SrAuZn2Ga (I4mm, no. 107), neutral gold-on-zinc antisite (AuZn), 25-atom cell, chemical potentials of the pure elements by DFT-HSE06 (remark: doubtful: it includes the strain energy of another functional's geometry) → formation enthalpy -0.2 eV
Ba7LaBi2Se4 (P1), middle pair by HISS → near-Fermi-level density of states (DOS, window half-width ≈ 0.4 eV) 0.574 states/eV per atom
Ag2CdSiS4 (I-42m, no. 121), (100) face, film thickness 11.0 Å by DFT (LDA) → electron affinity (EA) 5.2 eV
MgCdZnTe3 (Imm2, no. 44) by DFT-PBEsol → conduction-band effective mass 0.10 m_0